Calculated properties

LAK on r2SCAN geometries predicts that an In atom (bonded to 5 O; 2.57 Å from the defect) at interstitial H (charge +1; as a hydroxyl; nearest metals Zn at 2.4 Å, In at 2.6 Å, Zn at 2.6 Å, Zn at 2.8 Å and In at 2.9 Å) in amorphous InGaZnO4 of low density (5.24 g/cm³) (remark: such values missed their lab check, which had only other elements; a learned potential made the glass) has a ¹¹⁵In nuclear quadrupole coupling constant (C_Q) of 243 MHz.